Be4Te3Se in Amm2, +1% biaxial strain in the (010) plane | GGA-PBEsol | wavenumber of the lowest-lying optical phonon at the Brillouin zone centre (negative if imaginary) 25.65 cm^-1